{"formula": "SiH2(NEt2)2 adsorbed on bare β-Ga2O3(010)", "case": "coverage 0.49 per nm², intact", "xc": "r²SCAN+rVV10", "remark": "partly dissociated, with a bond stretched by over 18%; the surface is metastable, as it has a lower form; at best metastable, as a reacted form is lower in r2SCAN+rVV10", "minimum Si-O distance between adsorbate Si and surface O [Å]": 1.75, "minimum N-Ga distance between adsorbate N and surface Ga [Å]": 2.00, "minimum H-Ga distance between adsorbate H and surface Ga [Å]": 1.65, "largest Δd(Si-N) on adsorption [Å]": 0.287, "largest Δd(Si-H) on adsorption [Å]": 0.278, "largest Δd(C-N) on adsorption [Å]": 0.046}